alpha-Co (P63/mmc): theory against experiment

Bulk modulus: calculated: SevenNet-0 (machine-learned potential) 77.01 GPa; r2SCAN, Reuss's bound at 300 K 213 GPa; PBEsol 244.9 GPa; optB88-vdW 221 GPa; optB86b-vdW 232 GPa; PET-OMat-S (machine-learned potential) 150.6 GPa; r2SCAN0 125 GPa; CHGNet 0.3.0 (machine-learned potential) 101 GPa; EAM (force field) 188.8 GPa; LDA 272.9 GPa; vdW-DF-cx 240 GPa; revPBE+D3 236 GPa; r2SCAN 220.4 GPa; PBE 215 GPa | expt.: 191.4 GPa (isothermal); 190.1 GPa (single crystal, from single-crystal elastic constants); 181.5 GPa; 190.2 GPa
Shear modulus: calculated: OFR2 112 GPa; SevenNet-0 (machine-learned potential) 65.33 GPa; revPBE 98.1 GPa; vdW-DF2 81.6 GPa; LDA 131.8 GPa; r2SCAN 79.46 GPa; PBEsol 121 GPa; BEEF-vdW 97.2 GPa; PBE 105 GPa; revPBE+D3 121 GPa; CHGNet 0.3.0 (machine-learned potential) 33.67 GPa; MEAM (force field) 84.38 GPa; BLYP 85.9 GPa; vdW-DF3-opt2 114 GPa | expt.: 79.3 GPa; 77 GPa (polycrystal, 298 K)
Grüneisen parameter at 300 K: calculated: r2SCAN 2.8 | expt.: 1.87 (derived from expansion, compressibility and heat capacity)